Computed values

At the LDA level, trigonal Cd3HgS3Se (space group P3m1, trigonal) shows a calculated E_LUMO − E_HOMO of 0.112 eV.
At the PBE+D3(BJ) level, In replacing Sn (In_{Sn}) in trigonal TiSn2Se6 (space group P-3m1, trigonal) (25% In-doped) shows a calculated E_LUMO − E_HOMO of 0.000 eV.
At the r2SCAN+rVV10 level, Se substituting for Te in ZrSiTe (space group P4/nmm) (1 in 16) shows a calculated E_LUMO − E_HOMO of 0.058 eV.
At the PBE+D3(BJ) level, Br replacing Te (Br_{Te}) (site 2 of 3) in trigonal BiTe (space group P-3m1, trigonal) (substitution level 1/18) shows a calculated E_LUMO − E_HOMO of 0.000 eV.
At the PBEsol+D3(BJ) level, monoclinic BiSb3Se2Te4 (space group Cm, monoclinic) shows a calculated E_LUMO − E_HOMO of 0.106 eV.
At the PBE+D3 level, Br substituting for Te in BaCd2CTe (space group P3m1) (1 in 6) (remark: doubtful: the moment doesn't fit the electron count, so bands are partly filled on this k-mesh) shows a calculated E_LUMO − E_HOMO of 0.000 eV.
At the PBEsol level, triclinic Sn3Ge4Si3 (space group P1, triclinic) shows a calculated E_LUMO − E_HOMO of 0.081 eV.
According to RPBE, orthorhombic Ga8SbAs7 (space group Fmm2, orthorhombic) (dopants close together) has a calculated E_LUMO − E_HOMO of 0.037 eV.
According to PBE, Si replacing Ga (Si_{Ga}) in rhombohedral InGaS3 (space group R32, rhombohedral) (substitution level 1/6) (remark: doubtful) has a calculated E_LUMO − E_HOMO of 0.000 eV.
According to GFN1-xTB (tight binding), SnSi13 (space group Cm) has a calculated E_LUMO − E_HOMO of 0.092 eV.
At the PBEsol level, a neutral Al-on-P antisite defect (Al_{P}) (site 2 of 2) in trigonal Al3AsP2 (space group P3m1, trigonal) (24-atom supercell) shows a calculated E_LUMO − E_HOMO of 0.000 eV.
At the PBEsol+U level, rhombohedral ZnGeN2 (space group R3m, rhombohedral) shows a calculated E_LUMO − E_HOMO of 0.000 eV.